ordered Hf<sub>2</sub>CuAs<sub>0.5</sub>P<sub>0.5</sub> (No. 6) by r2SCAN meta-GGA → states at Fermi level with spin-orbit coupling 0.52 per eV per atom
UK<sub>3</sub>Sb<sub>2</sub>Se<sub>6</sub> (No. 12) by r2SCAN+rVV10 shifted to the HSE06 gap → computed onset above band gap 0.26 eV, onset of direct absorption at 10 per μm 1.60 eV, direct absorption at 589 nm 9.4 per μm, efficiency of an ideal solar cell 0.5 μm thick by direct absorption 26.0 %